Calculated properties

* SrCaSn₂O₆ (strontium calcium tin oxide) in No. 26: r2SCAN largest phonon frequency in the Brillouin zone 747 cm^-1, arithmetic mean of the phonon frequencies 324 cm^-1, Debye characteristic temperature from the first moment of the phonon spectrum 621 K, maximum phonon gap 34 cm^-1, zero-point energy 60.2 meV/atom, cV(298 K) 0.432 J/g·K
* GeSe in No. 166: r²SCAN+rVV10 (remark: may be too low, without LO-TO splitting) largest phonon frequency in the Brillouin zone 259 cm^-1